Computed values

BaCuBSe3 (C2/m) / HSE06 / ΔEf: -0.89 eV atom⁻¹
In4P3As (P-43m) / PBEsol / ΔEf: -0.20 eV atom⁻¹
Fe2Zn2OS3 (C222) / PBEsol / ΔEf: -0.65 eV atom⁻¹
Ti4Ru3Cu (Pmmm) / r2SCAN / ΔEf: -0.63 eV atom⁻¹
Ti3NbC2N2 (Pmm2) / HSE06 (remark: doubtful: it includes the strain energy of another functional's geometry) / ΔEf: -0.83 eV atom⁻¹
BaYAgTe3 (Cmcm) / PET-OMAD-S (machine-learned potential) / ΔEf: -1.26 eV atom⁻¹
Sr2MnSnO6 (I4/m) / r²SCAN+rVV10 / ΔEf: -2.61 eV atom⁻¹
Mg2ZnO3 (P21/m) / PBEsol / ΔEf: -2.30 eV atom⁻¹